the reaction Ti(N(CH3)2)(NH3)(Cp)* → Ti(N(CH3)2)(Cp)* + NH3* on N/Ti-terminated TiN(100) by optB88-vdW//rev-vdW-DF2 (remark: this method puts whole depositions too far uphill) -> reaction energy at infinite separation of the adsorbed species -0.42 eV
the reaction Al(N(CH3)2)* + H* → Al* + HN(CH3)2* on Al-terminated D023-ZrAl3(110) by RPBE//rev-vdW-DF2 (remark: this method puts whole depositions too far uphill) -> reaction energy at infinite separation of the adsorbed species -0.11 eV
bond-breaking step COOH* → CO* + OH* on C54-TiSi2(131) (a < b < c) terminated in Si/Ti by optB88-vdW//rev-vdW-DF2 (remark: not checked against measurements) -> reaction energy at infinite separation of the adsorbed species -1.32 eV
Si40O70 model of amorphous SiOₓ with x = 1.75, reaction Si-O + HCl → Si-Cl + H-O of one molecule with one Si-O bond, at one 1.62 Å bond picked as typical, with the attacked Si bonded to 4 O, and the leaving O to 2 Si at an angle of 127° to the bond by PBE0-D3(BJ) on r2SCAN+rVV10 geometries (remark: the same calculation in r2SCAN+rVV10 missed its lab check on reaction energies; the glass is a bond-switching model) -> reaction energy relative to the gas-phase molecule and the pristine glass (negative = exothermic) 1.18 eV
*Hf(NH2)I4 → *Hf(NH2)I3 + *I on the Hf/N-terminated HfN(100) facet by rev-vdW-DF2 (remark: this method puts whole depositions too far uphill) -> reaction energy at infinite separation of the adsorbed species -0.90 eV
surface reaction cyclo[C(CH2CH3)CH(O)CHCHCH](ads) → cyclo[C(CHCH3)CH(O)CHCHCH](ads) + H(ads) on Rh(100) by rev-vdW-DF2 (remark: not checked against measurements) -> reaction energy at infinite separation of the adsorbed species -0.13 eV
reaction SiH4* → SiH3* + H* on Si-terminated CoSi2(111) precovered with 2.7 Me-amd per nm², 1.49 nm² cell, Me-amd: N,N'-dimethylacetamidinate by rev-vdW-DF2 (remark: not checked against measurements; the layer rearranges into a lower form than its reference; the layer has a lower arrangement that the search missed) -> reaction energy at infinite separation of the adsorbed species -0.98 eV
AlH2I* → AlH2* + I* on the Al-terminated Ni2Al3(10-11) surface by RPBE//rev-vdW-DF2 (remark: this method puts whole depositions too far uphill) -> reaction energy at infinite separation of the adsorbed species -0.18 eV
Al(C2H5)3I* dissociating to Al(C2H5)2I* + C2H5* on Al/Cu-terminated η2 CuAl(001) in the b < c < a axis convention by rev-vdW-DF2 (remark: this method puts whole depositions too far uphill) -> reaction energy at infinite separation of the adsorbed species -0.79 eV
loss of one H atom from adsorbed HCOOH to the Mo(321) surface, leaving COOH* and H*, at a CH2CHCH2 precoverage of 2.7 per nm², 1.11 nm² cell by rev-vdW-DF2 (remark: not checked against measurements) -> reaction energy at infinite separation of the adsorbed species -0.53 eV
elementary step OC(O)CHC(O)O* + * → OC(O)CHCO* + O* on Pt(111) by optB88-vdW//rev-vdW-DF2 (remark: not checked against measurements) -> reaction energy at infinite separation of the adsorbed species 0.00 eV
the reaction SiH2Br2* → SiHBr2* + H* on Si-terminated hexagonal MoSi2(10-11) by r2SCAN+rVV10//rev-vdW-DF2 (remark: not checked against measurements; the surface itself rearranges; a bond is so stretched that an adsorbate may be little more than its pieces) -> reaction energy at infinite separation of the adsorbed species -1.30 eV
reaction CpH* → (Cp)* + H* on Al/Cu-terminated θ-CuAl2(101) by rev-vdW-DF2 (remark: not checked against measurements) -> reaction energy at infinite separation of the adsorbed species -0.37 eV
amorphous SiO2 with a surface OH concentration of 4.1 per nm², reaction O-H* + O-Ta(NMe2)4* → (O)2Ta(NMe2)3* + HNMe2 (later ligand exchange; following O-H* + Ta(NMe2)5 → O-Ta(NMe2)4* + HNMe2; the grafted Ta is bonded to one O of the surface), 1.45 nm² cell by HSE06-D3(BJ)//r2SCAN+rVV10 (remark: not checked against measurements; one patch of a glass that a learned potential made) -> ΔE to the non-interacting products (reaction energy) 0.12 eV, energy of reaction to the separated products, best of the sites examined -0.04 eV, reaction energy with products still adsorbed -0.69 eV, desorption energy of the volatile product 0.80 eV
amorphous Ta2O5 with a surface OH concentration of 4.7 per nm², reaction O-H* + O-Zr(NMe2)3* → (O)2Zr(NMe2)2* + HNMe2 (later ligand exchange; following O-H* + Zr(NMe2)4 → O-Zr(NMe2)3* + HNMe2; the grafted Zr is bonded to two O and one OH of the surface), 1.27 nm² cell by HSE06-D3(BJ)//r2SCAN+rVV10 (remark: not checked against measurements; one patch of a glass that a learned potential made; the proton has already passed before the step; the starting fragment isn't quite the equation's) -> ΔE to the non-interacting products (reaction energy) 1.03 eV, reaction energy with products still adsorbed 0.31 eV, desorption energy of the volatile product 0.72 eV
GaAs(110) whose top Ga and As atoms carry one OH and one H respectively, etch step *Ga + *AsH + HF(g) + NH3(g) → *Ga-F + *AsH-H + NH3(g) (HF splitting its H-F bond over Ga and AsH, with NH3 as the proton's relay), 1.35 nm² cell by ωB97M-V//r2SCAN+rVV10 (remark: not checked against measurements; other bonds change too; the surface is metastable, as it has a lower form) -> net reaction energy including product desorption, relative to the separated reactants 0.97 eV, reaction energy to the adsorbed products, referenced to the separated reactants, excluding desorption 0.32 eV
Ti(CH3)Cl3* → Ti(CH3)Cl2* + Cl* on the Al-terminated Al3Ti(110) surface by r2SCAN+rVV10//rev-vdW-DF2 (remark: this method puts whole depositions too far uphill; may include the slab's own magnetism) -> reaction energy at infinite separation of the adsorbed species 0.30 eV
step cyclo[CH(SiCl)CHCHCHCH]* → cyclo[CH(Si)CHCHCHCH]* + Cl* on silicon-terminated HfSi(210) (axes b < c < a) by RPBE//rev-vdW-DF2 (remark: not checked against measurements) -> reaction energy at infinite separation of the adsorbed species 0.05 eV
elementary step CHCCHCCH* + * → CHCCHCC* + H* on Ir(100) by r2SCAN+rVV10//rev-vdW-DF2 (remark: not checked against measurements) -> reaction energy at infinite separation of the adsorbed species 0.17 eV
hydroxylated bixbyite In2O3(111), with 3.4 bridging OH per nm², reaction O-H* + O-In(acac)2* → (O)2In(acac)* + Hacac (later ligand exchange; following O-H* + In(acac)3 → O-In(acac)2* + Hacac; the grafted In is bonded to one O and one OH of the surface), 1.78 nm² cell by r2SCAN+rVV10 (remark: not checked against measurements; may be largely strain) -> ΔE to the non-interacting products (reaction energy) 2.57 eV, reaction energy with products still adsorbed 1.49 eV, desorption energy of the volatile product 1.08 eV
*BH3 + *Br → *BH2 + *HBr on W(110) by optB88-vdW//rev-vdW-DF2 (remark: not checked against measurements) -> reaction energy at infinite separation of the adsorbed species 2.26 eV
bridged organosilica glass (SiCOH) with 25% CH2 and 75% O bridges (simulated as Si32C16O48H32), reaction Si-O + CH3OH → Si-OCH3 + H-O of one molecule with one Si-O bond, at one 1.62 Å bond picked as typical, with the attacked Si bonded to 3 O and 1 C, and the leaving O to 2 Si at an angle of 143° to the bond by PBE0-D3(BJ) on r2SCAN+rVV10 geometries (remark: the same calculation in r2SCAN+rVV10 missed its lab check on reaction energies; the glass is a bond-switching model; other bonds change too) -> reaction energy relative to the gas-phase molecule and the pristine glass (negative = exothermic) 1.19 eV
amorphous phase of InGaZnO4, reaction Ga-O + HBr → Ga-Br + H-O of one molecule with one Ga-O bond, at one 2 Å bond picked for a low transition state, with the attacked Ga bonded to 5 O, and the leaving O to 2 Ga and 2 In at angles of 93°, 100° and 121° to the bond by PBE0-D3(BJ) on r2SCAN+rVV10 geometries (remark: the same calculation in r2SCAN+rVV10 missed its lab check on reaction energies; a learned potential made the glass; other bonds change too; the search is unsure in glasses with a metal; the molecule falls apart with no barrier; the attacked bond doesn't fully break; includes a lasting rearrangement of the glass) -> reaction energy relative to the gas-phase molecule and the pristine glass (negative = exothermic) -0.80 eV
hydroxylated m-HfO2(-111) with 2.3 terminal and 2.3 bridging OH per nm², reaction O-H* + MgCp2 → O-Mg(C5H5)* + CpH (first ligand exchange), 1.31 nm² cell by r2SCAN+rVV10 (remark: not checked against measurements; other bonds change too) -> energy of the separated products relative to the separated reactants -1.27 eV, ΔE_rxn from separated reactants to products still adsorbed on the surface -2.00 eV, energy of desorption of the volatile reaction product 0.73 eV